Crystal  Space group  Case  Functional  Remark  Result
gaseous GeCl3(O2CH)  -  name: trichloro(formato)germane  binary-encounter-Bethe (BEB) theory on Hartree-Fock orbitals with an ωB97M-V threshold  this method missed its lab check  maximum total ionisation cross section by electron impact 15.2 Å²
zinc blende SiGe  -  Si vacancy neighboring a Sb substitutional on Si, alloy with ordered site occupancy, spin-only moment 0 μ_B at charge state +1, 1 μ_B at charge state 0  HSE06  the same atoms are lower as another defect; the spin is unsure; such barriers missed their lab check, and real ones can be far lower  Marcus barrier for electron capture in charge state +1 1.10 eV; classical hole capture barrier at charge 0 from the configuration coordinate diagram 0.09 eV; Marcus hole-capture barrier, q = 0 0.04 eV
Ti vacancy in a stack of amorphous HfO2 between TiN(001) electrodes with 5.2 more O per nm²  -  depth in electrode 4.3 Å (from interface 1), coordination 6 N, sheet density 8.6×10¹³ cm⁻²  r2SCAN  one site in one model; only its sign was checked against measurements  change in n-type Schottky barrier height, ΔSBH_n (positive with rising EWF) 0.06 eV
the reaction RuCp2* → Ru(Cp)* + (Cp)* on Ru(0001) precovered with 7.5 CO per nm²  -  1.59 nm² cell  optB88-vdW//rev-vdW-DF2  the same calculation in rev-vdW-DF2 missed its lab check on clean surfaces' barriers; DFT didn't follow the whole path  transition-state energy relative to the adsorbed reactant 1.15 eV
cubic TaN(100) + 10.4 F/nm² (adsorbed on the bare surface)  -  removal of one surface atom as NF3(g), 0.77 nm² surface cell  RPBE//r2SCAN+rVV10  not checked against measurements; an upper bound; r2SCAN+rVV10's magnetism here may be an artefact; the starting surface has a lower form  minimum removal energy over the sites sampled, any ligands coming from the surface 11.95 eV
the reaction Rh(MeCp)(chd)(g) + 12 O2(g) → Rh(s) + 12 CO2(g) + 15/2 H2(g)  -  chd: 1,3-cyclohexadiene  r2SCAN+rVV10//rev-vdW-DF2  this method missed its lab check, putting depositions too far uphill  electronic energy of reaction -46.40 eV; free energy change of the reaction at 200 °C, 1 bar of each gas -50.88 eV; free energy change of the reaction at 300 °C, 1 bar of each gas -51.60 eV; free energy change of the reaction at 400 °C, 1 bar of each gas -52.35 eV
interstitial Ga near the interface of amorphous SiO2 on amorphous InGaZnO4 (model 2)  -  0.5 Å into the amorphous InGaZnO4 from interface 2, bonded to 5 O at charge +3, bonded to 1 In + 3 O at charge +1, Fermi level at the VBM of amorphous InGaZnO4, against α-Ga  r2SCAN  one site in one model; includes a wider rearrangement of the stack; the defect moves or rebonds away from this site; its depth differs with its charge; not checked against measurements  ΔE_f, charge state +3 -5.70 eV
amorphous indium gallium zinc oxide with an atomic ratio of In:Ga:Zn = 1:2:1  -  O atom (bonded to 2 In, 1 Ga and 1 Zn; to 2 In and 2 Ga without the defect; 2.42 Å from the defect) at an O vacancy (charge 0; the missing O was bonded to 1 In and 2 Zn; nearest metals Zn at 1.6 Å, In at 1.6 Å, Zn at 1.9 Å, Ga at 3.4 Å and Ga at 3.6 Å)  HSE06 on r2SCAN geometries  such values missed their lab check; a learned potential made the glass  electric quadrupole coupling constant C_Q of the O-17 nucleus 3.31 MHz
near-interface Si dangling bond with three C back-bonds at nitrided SiO2 on polar-face 4H-SiC  -  0.7 Å into the 4H-SiC from interface 1, the Si face, (0001), of 4H-SiC against nitrided SiO2, total charge 0, reaction: Si-H + HCl → Si-Cl + H2  HSE06 + transition-state theory with a kT/h prefactor  one path at one site in one model; the products have a lower arrangement; not checked against measurements  log10(k_rev/s⁻¹) with zero-point energy correction at 125 °C -2.0; log10(k_rev/s⁻¹) with zero-point energy correction at 400 °C 4.3
wurtzite BeO  P63mc  Nb substitutional on Be, chemical potentials referenced to the elemental phases  HSE06  a hybrid suits this metal reservoir poorly; not checked against measurements  formation energy for E_F in the middle of the band gap 6.85 eV; equilibrium charge state for a mid-gap Fermi level 1 e; ΔE_f(q = +3) with the Fermi energy at the VBM -4.06 eV; ΔE_f(q = +2) with the Fermi energy at the VBM -1.59 eV; ΔE_f(q = +1) with the Fermi energy at the VBM 2.07 eV; ΔE_f(q = 0) with the Fermi energy at the VBM 8.42 eV
interstitial O near the interface of amorphous Al2O3 on amorphous InGaZnO4  -  5.0 Å into the amorphous Al2O3 from interface 2, bonded to 1 O at charge +2, bonded to 3 Al at charge -2  HSE06  one site in one model; its depth differs with its charge  net magnetic moment (spin only) in charge state +2 2 μ_B; shortest bond length of the O atom, to O, charge state +2 1.195 Å; intrinsic atomic orbital (IAO) partial charge of O in charge state +2 0.07 e; max. Hirshfeld spin per atom (O, q = +2) 0.92 μ_B
HfSiO4 on (001) silicon  -  O atom (bonded to 2 Si at 1.65 Å with an angle of 143°; 1.7 Å from the defect's centre; at the interface) at a Si dangling bond (backed by two Si and one O) (charge 0; spin moment 1 μB; 0.6 Å into the Si from the interface) in a stack  PBEsol ΔSCF on HSE06 geometries  atoms' shifts narrowly missed their lab check; one small model of the interface; the mean of any spin-split line  O 1s core-level shift relative to the same atom in the defect-free structure -0.09 eV
aqueous ligand substitution [TeO(C2H3O2)(OH)4]⁻ + C2H4O2 → [TeO(C2H3O2)2(OH)3]⁻ + H2O  -  ligand, in any protonation state: acetate  PBE0-D3(BJ)/SMD//B3LYP-D4 with no outer waters  not checked against measurements, and ωB97M-V/SMD's mean absolute error on binding constants is 9.3 log units  logarithmic equilibrium constant log K at 25 °C -3.0
single Ag interstitial in H-free a-SiOC containing 9% C  -  for q = +1, averaged over cells with only the lowest-energy site of each counted  r2SCAN  the glass is a bond-switching model  Bader charge on the Ag atom 0.76 e; net spin magnetization 0.0 μ_B
GeSe2 glass  -  one NH3 molecule, most stable site in a single supercell, center 2.62 Å from the nearest unperturbed host atom, shortest guest–host distance d(N–Ge) = 2.25 Å, static  r2SCAN+rVV10  a learned potential made the glass  net molecular charge (Bader) 0.07 e; length of the molecule's longest bond 1.030 Å; largest atomic displacement u_max (glass atoms only) 0.54 Å; E_strain (glass) 0.57 eV
La2O3(0001) (hexagonal phase, clean surface)  -  O atom (bonded to H and C, and to La of the surface; donating an H bond to O) of intact adsorbed MeOH, surface coverage 0.83 nm⁻²  HSE06 ΔSCF on r2SCAN+rVV10 geometries  its lab check passed, but had no case like this; the substrate's O line converged slowly; at best metastable, as a reacted form is lower; a little less sure, as it converged slowly  E_B(O 1s) − E_B(substrate O 1s) 3.99 eV